First-principles data

[r2SCAN meta-GGA] a-InGaZnO₄ (cooling rate 3 K/ps), O atom (bonded to 1 In, 1 Ga and 2 Zn; 2.98 Å from the defect) at an O vacancy (charge 0; the missing O was bonded to 1 In and 2 Ga; nearest metals Ga at 1.5 Å, Ga at 1.7 Å, In at 2.4 Å, In at 3.2 Å and Ga at 3.6 Å) (remark: not checked against measurements; a learned potential made the glass; with the core hole its sign may differ): O 1s BE shift (initial state only) vs. mean O BE of the defect-free film = 0.14 eV, O 1s binding energy shift without final-state effects, relative to the same atom in the absence of the defect = 0.00 eV